DFT results

DFT (r2SCAN) predicts that rhombohedral SrLaBiS (R3m) has an E<sub>form</sub> of -1.8 eV atom⁻¹.